Calculated properties

r²SCAN+rVV10 predicts that a neutral S atom on As's site in clean (2×2)-reconstructed GaAs(111)A surface (cell cross-section 1.66 nm² parallel to the surface) has a Bader charge of the S atom (in the second atomic layer (a threefold site)) of -0.90 e, a Bader charge of the S atom (in the fourth atomic layer) of -0.95 e and a Bader charge of the S atom (in the sixth atomic layer) of -0.96 e.